[r2SCAN] AlAuSiSe4 (I-4, no. 82): elastic constant C13 = 35.23 GPa, elastic constant C33 = 65.67 GPa, elastic constant C44 = 27.08 GPa, Poisson's ratio (Hill average) = 0.279, longitudinal speed of sound in a polycrystal = 3.619 km/s, transverse speed of sound in a polycrystal = 2.004 km/s
[PBEsol] In2BeSiN4 (I-42m, no. 121): elastic constant C13 = 134.6 GPa, elastic constant C33 = 264.9 GPa, elastic constant C44 = 109.8 GPa, Poisson's ratio (Hill average) = 0.285, longitudinal speed of sound in a polycrystal = 6.989 km/s, transverse speed of sound in a polycrystal = 3.833 km/s